Computed values

Crystal; Space group; Case; Functional; Remark; Result
rhombohedral CaAgSeBr; R-3m, No. 166; -; HSE06+D3; -; lowest zone-center optical phonon frequency (negative if imaginary) 35.76 cm-1
TaNbP2; Pmm2; -; WC; doubtful: it includes the strain energy of another functional's geometry; heat of formation -1.06 eV/atom
tetragonal Ba2GeO4; I4/mmm, No. 139; -; DFT-r2SCAN; -; static relative permittivity 34.8
LiScCuAl; F-43m; -; rev-vdW-DF2; -; "Poisson's ratio νH in the Hill approximation 0.192; polycrystalline longitudinal sound velocity 6.449 km/s; transverse elastic wave velocity in the polycrystal 3.983 km/s; Debye temperature ΘD from the average sound velocity 528.5 K"
monoclinic CsAgO2; C2/c, No. 15; -; GW (G₀W₀@r²SCAN); -; computed min. direct gap 3.655 eV
orthorhombic KNa2ZnH5; Immm, No. 71; (001) biaxial strain, ε = -1.5%; WC; -; average volume per atom 12.6 A^3/atom
YScCu2O2S2; P4mm; -; SevenNet-0+D3(BJ) (machine-learned potential); -; lowest zone-center optical phonon frequency (negative if imaginary) 33.53 cm-1
orthorhombic Fe2BiSbO8; Immm, No. 71; ε_[100] = +0.8%, uniaxial; DFT (LDA); -; total magnetic moment per atom 0.00 μB/atom
BeHg3Te4; I-42m; -; PET-OMAD-S (machine-learned potential); without LO-TO splitting; maximum zone-center phonon frequency (no LO-TO splitting) 422 cm-1
tetragonal ordered Mg0.5Zn0.5Se; P-4m2, No. 115; under 1 GPa; LC-ωPBE; -; computed min. direct gap 7.597 eV
rhombohedral CoNi2Pd; R-3m, No. 166; -; DFT-r2SCAN; -; "density of states N(E) averaged over approximately EF ± 0.2 eV 1.032 states/eV per atom; average vF 3.552 10⁵ m/s; electron spin polarization in an energy window around EF -69.77 %; maximum local spin moment 2.037 μB"
trigonal WTaNb2C2; P3m1, No. 156; -; DFT-PBEsol; -; electrical resistivity at 300 K 19.9 micro-ohm cm